compound  symmetry  case  functional  remark  result
Sc3Y3MgSe8  R-3m, no. 166  neutral native Sc interstitial (Sc(i)), periodic cell with 30 atoms  r²SCAN  -  density of states within about 0.4 eV of the Fermi energy 0.448 states/eV per atom
InBaGe  P3m1, no. 156  neutral C interstitial (C(i)), periodic cell with 27 atoms  r²SCAN  -  displacement d_max of the most displaced host atom 1.902 Å
trirutile Bi2MgO6  -  Zn-on-Bi substitution (Zn(Bi)), substituted fraction x = 1/8  r²SCAN+rVV10  -  substitution energy 4.24 eV
Ga3Pt4HfCa2  P-4m2, no. 115  neutral C interstitial (C(i)), 30-atom supercell, elemental reference states  r²SCAN+SOC  doubtful: it includes the strain energy of another functional's geometry  formation energy 1.24 eV
MnK2H6(110) surface  Fm-3m, no. 225  film 5.7 angstroms in thickness  r²SCAN+SOC  -  highest spin magnetic moment among all atomic sites 3.137 Bohr magnetons; largest single-atom μ_orb (magnitude) 0.003 Bohr magnetons
ordered Mg0.25Zn0.75O  Cmcm, no. 63  neutral Zn monovacancy (V(Zn)) (site 1 of 2), periodic cell with 32 atoms  PBEsol+SOC  -  total spin magnetic moment of the cell 1.986 Bohr magnetons; highest spin magnetic moment among all atomic sites 0.266 Bohr magnetons; largest single-atom μ_orb (magnitude) 0.007 Bohr magnetons
GaTa2Hf2Si  C2, no. 5  -  PBEsol  -  density of states within about 0.4 eV of the Fermi energy 0.466 states/eV per atom; G_H 115.2 GPa; Young's modulus (Voigt–Reuss–Hill average) 283.4 GPa; enthalpy of mixing ΔH_mix from the Ima2 end members HfTaGa and HfTaSi -2.673 meV atom⁻¹; isotropic Poisson ratio (VRH) 0.230; polycrystalline longitudinal sound velocity 5.004 km s⁻¹
ordered Cd0.75Zn0.25Te  Pm, no. 6  Hg-on-Cd substitution (Hg(Cd)) (site 1 of 3), substituted fraction x = 1/12  PBEsol  -  substitution energy 0.51 eV
Fe10Si  C2/m  (100) surface, 5.0 Å film  HSE06  -  calculated band gap 0.00 eV
MoMg3O6  R-3, no. 148  neutral H interstitial (H(i)), periodic cell with 40 atoms  PBEsol  doubtful: differences from other cells or methods may come from unequal k-meshes, smearings or other settings  highest spin magnetic moment among all atomic sites 0.211 Bohr magnetons
FeMn5Ni6  C2/m, no. 12  -  r²SCAN  doubtful: it relaxed to a cell whose proportions differ from the given one's by over 8%  density of states within about 0.4 eV of the Fermi energy 0.518 states/eV per atom; spin polarization ratio near the Fermi energy -42.78 %; highest spin magnetic moment among all atomic sites 3.764 Bohr magnetons; enthalpy of mixing ΔH_mix from the P2/m end members NiFe and NiMn -6.771 meV atom⁻¹
FeScC2(100) surface  P4/nmm, no. 129  film 5.0 angstroms in thickness  PBEsol  -  density of states within about 0.2 eV of the Fermi energy 0.638 states/eV per atom; spin polarization ratio near the Fermi energy -39.78 %; highest spin magnetic moment among all atomic sites 2.009 Bohr magnetons
Sc2Ti2Sn2O  I4/mmm  -  r²SCAN+rVV10+SOC  -  density of states within about 0.4 eV of the Fermi energy 0.825 states/eV per atom
RhTiAs  P31m, no. 157  W-on-Ti substitution (W(Ti)), substituted fraction x = 1/9  HSE06  -  substitution energy 2.46 eV
InAu4Si(100) surface  P-1, no. 2  film 13.4 angstroms in thickness  SG4  doubtful: the cells may differ in a second way, such as a distortion that only some of them made, so their differences needn't come from the stated change  density of states within about 0.2 eV of the Fermi energy 0.333 states/eV per atom
YAuAgIn  F-43m  (110) surface, 4.9 Å film  r²SCAN+rVV10  -  calculated band gap 0.00 eV
Ga5RuHf  P4/mmm, no. 123  neutral C interstitial (C(i)), periodic cell with 28 atoms  HSE06  -  density of states within about 0.4 eV of the Fermi energy 0.287 states/eV per atom
ZnCu2Sr2O2S2(100) surface  I4/mmm, no. 139  film 7.9 angstroms in thickness  r²SCAN  -  γ_surf 0.86 J m-2
ordered Hg0.4Zn0.6Te  Cm, no. 8  Li-on-Hg substitution (Li(Hg)) (site 1 of 2), substituted fraction x = 1/6  r²SCAN  -  calculated largest E_g near the Fermi energy 0.809 eV; calculated HOMO-LUMO gap 0.000 eV
Sc5SiSe4  -  (100) film, about 9 Å thick ({310} on the underlying cubic axes), with Te for the outermost Se  PBEsol  -  electron work function 3.51 eV
Sc4CoCu3  P4/mmm  -  PBEsol  -  density of states within about 0.4 eV of the Fermi energy 0.773 states/eV per atom; spin polarization ratio near the Fermi energy -0.75 %; highest spin magnetic moment among all atomic sites 0.539 Bohr magnetons
Sc2AsTe(10-10) surface  R-3m, no. 166  film 11.3 angstroms in thickness  PBEsol  -  electron work function 3.60 eV
Ag3Pt2  P2/m, no. 10  neutral Pt monovacancy (V(Pt)) (next to 10 Ag and 2 Pt), periodic cell with 40 atoms  HISS  -  density of states within about 0.4 eV of the Fermi energy 0.319 states/eV per atom
CuBaSi2P3  P21/m, no. 11  Na-on-Ba substitution (Na(Ba)), substituted fraction x = 1/6  r²SCAN+SOC  doubtful: it includes the strain energy of another functional's geometry  substitution energy 2.72 eV